First-principles data

tungsten in Im-3m, (311) surface plane, non-reconstructed, misoriented from the (211) plane by r²SCAN+rVV10 on rescaled PBEsol geometries (remark: not checked against measurements) -> work function 4.18 eV [observed: work function 4.5 eV (bcc, single crystal, (311) face, probe-hole field emission microscopy)]
cobalt in P6_3/mmc, (10-11) surface plane, terrace terminated by a closely spaced double layer, without reconstruction by LDA on rescaled PBEsol geometries (remark: not checked against measurements) -> work function 5.25 eV [observed: Co (hcp, P63/mmc): work function 5 eV]
molybdenum phosphide in P-6m2, (11-20) surface plane, WC-type structure, relaxed 1×1 slab of 16.2 Å, cut between atomic planes spaced 1.62 Å, each face terminated by both Mo and P by r²SCAN (remark: r2SCAN probably overstates the clean faces' magnetism; may depend on the slab's thickness) -> work function 4.48 eV
ruthenium in P6_3/mmc, (0001) cleavage through a layer of substitutional Ta on Ru sites, 7.9 Ta atoms/nm² (1 per 2 primitive surface cells), charge-neutral supercell, cleaved between atomic layers 2.13 Å apart, Ta on the relaxed cleavage surface by r²SCAN -> work function (of the face with Ta) 5.04 eV
cobalt disilicide in Fm-3m, (111) cleavage through a layer of substitutional Zr on Co sites, fluorite-type structure, 2.05 Zr per nm² (1 per 4 primitive surface cells), charge-neutral cell, cleaved between atomic planes 1.53 Å apart, Si-terminated on both sides, Zr on the relaxed surface after cleavage by r²SCAN -> work function (of the face with Zr) 4.52 eV
rhodium in Fm-3m, (111) cleavage through a layer of substitutional Sn on Rh sites, 4.0 Sn atoms/nm² (1 per 4 primitive surface cells), charge-neutral supercell, cleaved between atomic layers 2.19 Å apart, Sn on the relaxed cleavage surface by r²SCAN -> work function (of the face with Sn) 4.78 eV
copper in Fm-3m, (111) cleavage through a layer of substitutional Ru on Cu sites, Ru sheet density 18.09 nm⁻² (1 per primitive in-plane cell), no net charge, cleaved between atomic layers 2.06 Å apart, then relaxed with Ru on the surface by r²SCAN -> work function (of the face with Ru) 5.58 eV
gallium nitride in P6_3mc, cleavage along a (10-10) plane decorated with H interstitials, wurtzite, 6.04 H atoms/nm² (1 per primitive surface cell), charge-neutral supercell, cleaved across an interlayer spacing of 1.84 Å, both faces terminated by Ga and N, H on the relaxed cleavage surface by r²SCAN (remark: the guests shear the closed cell, which makes the changes in the works too low) -> work function (of the face with H) 3.88 eV
NiGe in Pnma, (001) surface, MnP-type structure, axes b < a < c, 17.4 Å slab, relaxed in the 1×1 cell, cut between atomic planes 1.00 Å apart, with Ge outermost on both sides by r²SCAN -> work function 4.61 eV
rhenium in P6_3/mmc, (10-10) surface plane, relaxed 1×1 slab, 16.7 Å thick, cleaved across a 1.59 Å interlayer gap by r²SCAN (remark: in r2SCAN the structure is unstable, or nearly so, even before it's strained) -> work function 4.70 eV [observed: Re (hcp, P63/mmc): work function 4.72 eV]
iridium in Fm-3m, (111) cleavage through a layer of substitutional Ni on Ir sites, 3.91 Ni atoms/nm² (1 per 4 primitive surface cells), charge-neutral supercell, cleaved between atomic layers 2.22 Å apart, Ni on the relaxed cleavage surface by r²SCAN (remark: r2SCAN probably overstates the clean faces' magnetism) -> work function (of the face with Ni) 5.35 eV
tantalum nitride in P-62m, (11-20) surface plane, ε-phase structure, 15.6 Å slab, relaxed in the 1×1 cell, cut between atomic planes 1.58 Å apart, with N outermost on one side and Ta on the other by r²SCAN (remark: may depend on the slab's thickness; r2SCAN probably overstates the clean faces' magnetism; the clean faces are a reconstruction, which may need heat to form) -> work function (on the side cut with N outermost) 5.08 eV, work function (on the side cut with Ta outermost) 3.87 eV